First-principles data

Compound	Space group	Case	Theory	Remark	Result
trigonal K3ClBr2	P-3m1	at 0.5 GPa	HSE06 hybrid DFT	-	calculated Eg^dir 5.796 eV
trigonal LaCaNaF6	P3	-	PET-OMat-S (machine-learned potential)	-	volume 13.8 Å³ per atom
hexagonal HgZnAg8Sr2	P-6m2	-	r2SCAN meta-GGA	-	formation energy from the elements -0.20 eV per atom
trigonal SnAlTe3	P-31m	-	rVV10	without LO-TO splitting	highest-frequency Γ mode without LO–TO splitting 250 1/cm
In5N2PAs2	Cm	-	r2SCAN meta-GGA	-	lowest optical phonon frequency at Γ (imaginary shown as negative) 45.88 1/cm
tetragonal ordered Sr0.5Ca0.5O	I4_1/amd	[110] axis strained uniaxially by -1.5%	r2SCAN+D3(BJ)-ATM	-	lowest optical phonon frequency at Γ (imaginary shown as negative) 139.2 1/cm; average high-frequency dielectric constant 3.535; n∞ (orientational average) 1.880
monoclinic Mg3BeSeTeS2	Cm	-	HSE06 hybrid DFT	-	calculated Eg^dir 3.427 eV
rhombohedral ordered Ti0.5Hf0.5C	R-3m	lattice parameters set to TiVC2 values	MACE-MPA-0 (machine-learned potential)	without LO-TO splitting	highest-frequency Γ mode without LO–TO splitting 851 1/cm
tetragonal ordered Hf0.5Zr0.5Rh3	P4/mmm	lattice parameters set to HfNbRh6 values	HSE06 hybrid DFT	-	density of states within about 0.2 eV of the Fermi energy 0.531 states/eV per atom
MgSO4	Cmcm	-	r2SCAN meta-GGA	-	GH 58.12 GPa; Young's modulus E in the Hill approximation 140.3 GPa; VRH Poisson's ratio 0.207; longitudinal sound velocity vl (polycrystalline) 7.177 km/s; aggregate shear-wave velocity VS 4.362 km/s
cubic CuCo2Nb	Fm-3m	(001) biaxial strain, ε = +0.75%	DFT (PBEsol)	-	density of states within about 0.2 eV of the Fermi energy 0.376 states/eV per atom; mean Fermi speed 3.493 10⁵ m/s; strain-induced change in total energy 0.363 meV per atom; mean in-plane stress σ∥ (positive = tensile) 0.763 GPa
monoclinic Cr3Rb3Te5S	Cm	-	DFT (PBEsol)	doubtful	me* 0.34 mₑ
LiHfNO	Pmmn	on the lattice of LiTiNO	TPSSh	-	calculated energy band gap 1.86 eV
orthorhombic SnAg	Pmma	lattice parameters set to AgAl values	LDA (VWN)	-	calculated energy band gap 0.00 eV
hexagonal AlTa2	P6_3/mmc	-	r2SCAN meta-GGA	-	volume 17.0 Å³ per atom
Zn2Cd2SeS3	P1	-	DD-r2SCANH	-	calculated Eg^dir 2.606 eV
monoclinic MgSbSe2I	C2/m	[100] axis strained uniaxially by -0.8%	DFT (PBEsol)	-	calculated Eg^dir 1.361 eV
tetragonal Sc2Ba2P2C	I4/mmm	-	r2SCAN meta-GGA	without LO-TO splitting	highest-frequency Γ mode without LO–TO splitting 430 1/cm
orthorhombic Al6RhNi3	Amm2	-	DFT (PBEsol)	-	formation energy from the elements -0.60 eV per atom
tetragonal SnAlGa4Ni6	I4/mmm	-	MACE-MPA-0 (machine-learned potential)	-	C44 53.01 GPa; VRH Poisson's ratio 0.412; longitudinal sound velocity vl (polycrystalline) 4.720 km/s; aggregate shear-wave velocity VS 1.825 km/s; Debye characteristic temperature from elastic data 262.4 K
trigonal BiZnCsBr6	P312	-	r2SCAN meta-GGA	-	formation energy from the elements -1.28 eV per atom
cubic Ru3HfN4	Pm-3m	-	PBEsol+SOC	-	density of states within about 0.2 eV of the Fermi energy 0.903 states/eV per atom; largest atomic spin magnetic moment 0.680 μ_B; largest single-atom μ_orb (magnitude) 0.045 μ_B
monoclinic NbCaBa2O6	C2/m	[100] axis strained uniaxially by -4.5%	LAK	-	density of states within about 0.2 eV of the Fermi energy 0.926 states/eV per atom
tetragonal LiNaSe	P4/nmm	-	DFT (PBEsol)	-	low-frequency dielectric constant 10.1